Calculated properties

r2SCAN predicts that AgAl3Ba2Sn4 (P-4m2, #115) has an average Bader volume of Ba of 28.2 Å^3, an average Bader volume of Ag of 24.4 Å^3, an average Bader volume of Al of 16.7 Å^3 and an average Bader volume of Sn of 35.3 Å^3.

r2SCAN predicts that Ba3AgPdO6 (R-3c) has an average Bader volume of Ag of 18.4 Å^3, an average Bader volume of Ba of 22.8 Å^3, an average Bader volume of Pd of 10.5 Å^3 and an average Bader volume of O of 13.1 Å^3.

r²SCAN+rVV10 gives Fr2ZrI6 (Fm-3m) an average Bader volume of Fr of 44.1 Å^3, an average Bader volume of Zr of 14.1 Å^3 and an average Bader volume of I of 49.1 Å^3.

r2SCAN predicts that Ga4Bi (Imma) has an average Bader volume of Ga of 18.9 Å^3 and an average Bader volume of Bi of 30.1 Å^3.

r²SCAN+rVV10 gives Ba2BiZnS5 (Cmc21) an average Bader volume of Ba of 25.7 Å^3, an average Bader volume of Bi of 21.1 Å^3, an average Bader volume of Zn of 13.2 Å^3 and an average Bader volume of S of 29.6 Å^3.

r2SCAN gives LiLa2AgO2S2 (P-4m2) an average Bader volume of Li of 3.5 Å^3, an average Bader volume of Ag of 21.0 Å^3, an average Bader volume of La of 19.6 Å^3, an average Bader volume of O of 13.1 Å^3 and an average Bader volume of S of 28.1 Å^3.

r2SCAN gives InMg2Rh3 (Cmmm, #65) an average Bader volume of Mg of 5.2 Å^3, an average Bader volume of Rh of 22.2 Å^3 and an average Bader volume of In of 15.1 Å^3.

r2SCAN predicts that AgCa2Pt4Sb3 (P-4m2, #115) has an average Bader volume of Ca of 14.8 Å^3, an average Bader volume of Pt of 25.7 Å^3, an average Bader volume of Ag of 19.3 Å^3 and an average Bader volume of Sb of 22.6 Å^3.

r2SCAN predicts that La8Ru3Ir2 (C2/m) has an average Bader volume of La of 28.2 Å^3, an average Bader volume of Ru of 31.6 Å^3 and an average Bader volume of Ir of 35.4 Å^3.

r2SCAN gives Sc5Pb3 (P63/mcm) an average Bader volume of Sc of 15.0 Å^3 and an average Bader volume of Pb of 39.7 Å^3.

r²SCAN+rVV10 gives C16H12O3 (P-1, #2) an average Bader volume of C of 9.8 Å^3, an average Bader volume of H of 6.6 Å^3 and an average Bader volume of O of 15.6 Å^3.

r2SCAN gives As3Sb2Sc6Te (C2/m, #12) an average Bader volume of Sc of 11.7 Å^3, an average Bader volume of Sb of 36.8 Å^3, an average Bader volume of As of 31.5 Å^3 and an average Bader volume of Te of 36.3 Å^3.

r2SCAN predicts that Cu2PdSc2 (P4/mbm, #127) has an average Bader volume of Sc of 11.0 Å^3, an average Bader volume of Pd of 24.0 Å^3 and an average Bader volume of Cu of 18.3 Å^3.

r2SCAN predicts that SrCa3Ru4O12 (Pm) has an average Bader volume of Sr of 14.6 Å^3, an average Bader volume of Ca of 11.3 Å^3, an average Bader volume of Ru of 10.6 Å^3 and an average Bader volume of O of 11.7 Å^3.

r2SCAN predicts that NbPTc (Pnma, #62) has an average Bader volume of Nb of 13.4 Å^3, an average Bader volume of Tc of 15.0 Å^3 and an average Bader volume of P of 15.0 Å^3.

r2SCAN predicts that Fe9W2Zr (R-3m, #166) has an average Bader volume of Zr of 13.8 Å^3, an average Bader volume of W of 17.1 Å^3 and an average Bader volume of Fe of 12.3 Å^3.

r²SCAN+rVV10 gives C5H4ClN3O2 (Pnma, #62) an average Bader volume of C of 8.8 Å^3, an average Bader volume of H of 4.2 Å^3, an average Bader volume of O of 15.3 Å^3, an average Bader volume of N of 12.2 Å^3 and an average Bader volume of Cl of 26.9 Å^3.

r2SCAN gives O4ScTa (Pnc2, #30) an average Bader volume of Sc of 8.5 Å^3, an average Bader volume of Ta of 9.1 Å^3 and an average Bader volume of O of 13.1 Å^3.

r²SCAN+rVV10 predicts that Ba2BiAlSe5 (Cmc21) has an average Bader volume of Ba of 26.8 Å^3, an average Bader volume of Bi of 24.0 Å^3, an average Bader volume of Al of 6.7 Å^3 and an average Bader volume of Se of 36.5 Å^3.

r²SCAN+U predicts that Ca3Fe2(SeO3)6 (R-3c) has an average Bader volume of Ca of 12.1 Å^3, an average Bader volume of Fe of 7.6 Å^3, an average Bader volume of Se of 15.8 Å^3 and an average Bader volume of O of 14.6 Å^3.

r²SCAN+U predicts that AgBiCuO4 (Imma) has an average Bader volume of Ag of 18.9 Å^3, an average Bader volume of Bi of 13.4 Å^3, an average Bader volume of Cu of 10.6 Å^3 and an average Bader volume of O of 13.2 Å^3.

r2SCAN gives FeGe4Ni (I4/mcm, #140) an average Bader volume of Fe of 11.3 Å^3, an average Bader volume of Ni of 12.1 Å^3 and an average Bader volume of Ge of 15.8 Å^3.

r2SCAN gives In5Ni3Sc2 (Cmc2_1, #36) an average Bader volume of Sc of 12.4 Å^3, an average Bader volume of Ni of 17.4 Å^3 and an average Bader volume of In of 21.6 Å^3.

r2SCAN predicts that AgLuO8W2 (C2/m, #12) has an average Bader volume of Ag of 18.4 Å^3, an average Bader volume of Lu of 11.5 Å^3, an average Bader volume of W of 9.0 Å^3 and an average Bader volume of O of 12.6 Å^3.